| compound | symmetry | case | theory | result |
|---|---|---|---|---|
| MoWNb2Se8 | Imm2, orthorhombic | - | GFN1-xTB (tight binding) | volume 18.5 Å³/atom |
| antiperovskite Mn3GaC | Pm-3m | spins ferromagnetic | PBEsol | formation energy -0.15 eV/atom |